NaCl-type NbC, on the lattice of NbN by PBE -> D(E) averaged from about 0.2 eV below to about 0.2 eV above EF 0.354 states/eV per atom, mean Fermi speed 8.308 10⁵ m/s
VSbCl (P3m1) by vdW-DF-cx (remark: not the ground state; doubtful) -> D(E) averaged from about 0.2 eV below to about 0.2 eV above EF 0.511 states/eV per atom, spin polarisation near the Fermi level -23.29 %
TaC (No. 160) by PBE -> D(E) averaged from about 0.2 eV below to about 0.2 eV above EF 0.434 states/eV per atom
WAl2 (Fm-3m), on the lattice of TaAl2 by revPBE (remark: doubtful) -> D(E) averaged from about 0.2 eV below to about 0.2 eV above EF 1.247 states/eV per atom
TiNbN2 (No. 25) by WC -> D(E) averaged from about 0.2 eV below to about 0.2 eV above EF 0.616 states/eV per atom, mean Fermi speed 2.801 10⁵ m/s
Sr2SnNbO6 (No. 123) by SCAN -> D(E) averaged from about 0.2 eV below to about 0.2 eV above EF 0.340 states/eV per atom
TiNbCo4 (No. 216) by LDA -> D(E) averaged from about 0.2 eV below to about 0.2 eV above EF 1.499 states/eV per atom, maximum spin magnetic moment on a single atom 0.000 μ_B
La2FeAl3 (No. 166) by LDA -> D(E) averaged from about 0.2 eV below to about 0.2 eV above EF 0.962 states/eV per atom, spin polarisation near the Fermi level -35.16 %, maximum spin magnetic moment on a single atom 2.153 μ_B